Computed values

Bi₃SbO₇ [P1̄, #2] by HSE → HSE06 hole complexity factor 2.3, hole mass mh along the lowest-mass direction with the HSE06 hybrid functional 2.20 m_0, maximum effective mass of holes over all directions with the HSE06 hybrid functional 4.64 m_0, minimum same-k energy spacing between the topmost valence band and the next near the valence band maximum in HSE06 0.08 eV, assured Nv*K* for holes (HSE06) 2.2, assured hole density-of-states effective mass (HSE06) 4.35 m_0
ZrPbO₄ [P2/c, #13], temperature: 900, bands: hse06, carriers: electrons, doping: 19 by phonons at Γ and the response to a field (r²SCAN) → DC dielectric constant specified in the AMSET settings 22.1, effective polar phonon energy 68 meV
AgSc₃S(1 0 2) slab [Pnma, #62] by r²SCAN → surface energy 1.21 J/m2
ordered CdSn₀.₅Si₀.₅P₂ [I4̄, #82] by HSE → calculated VBM–CBM gap 2.03 eV
Hf₇Ca₂O₁₆ [R3̄, #148] by HSE06, of the electrons alone, at long wavelengths → optical anisotropy Δn 0.015, refractive index n 1.998
ordered AlSb₀.₂₅P₀.₇₅ [P4̄3m, #215] by HSE → calculated Eg (direct) 1.22 eV, calculated Eg^SOC 1.11 eV, density 2.97 g cm⁻³, energy relative to the most stable decomposition products 65 meV per atom
MoLuO₄ [C2/c, #15] by Boltzmann equation in r²SCAN → wave-like tunneling fraction of the lattice thermal conductivity at room temperature from the Boltzmann transport equation with r2SCAN 5.81 %, mean fractional phonon linewidth at room temperature from r²SCAN Boltzmann transport calculations 2.22 %
Ag₆BaGe₂(1 1 3) slab [P4/mmm, #123] by r²SCAN+rVV10 → surface energy 1.02 J/m2